Within r2SCAN, chromium impurity at the CSL Σ3 (112)[11̄0] symmetric tilt boundary in face-centred cubic copper (substituting for Cu 3.2 Å from the boundary plane, one solute atom per 0.63 nm²) (remark: this method missed its lab check) is found to have a segregation energy from substitutional solution in bulk copper (negative when the solute is bound) of -0.16 eV.